First-principles data

PbZnSSe in Pmm2, #25, in the unit cell of PbCdSSe by GGA-PBE (remark: doubtful) => density of states within about 0.2 eV of the Fermi level 0.024 states/eV per atom